compound & system & functional & remark & q$_{Bader}$(attacked Sn) [e] & QTAIM charge of the leaving O atom [e] & net Bader charge on the reacting molecule's O [e] & Bader charge on the transferred H atom [e] \\
\hline
amorphous SnO2 & reaction Sn-O + H2O → Sn-OH + H-O of one molecule with one Sn-O bond, at one 2.05 Å bond picked for a low transition state, with the attacked Sn bonded to 5 O, and the leaving O to 3 Sn at angles of 106° and 126° to the bond, with the molecule beside it, before it reacts & r²SCAN+rVV10 & a learned potential made the glass; other bonds change too & 2.52 & -1.28 & -1.32 & 0.67 \\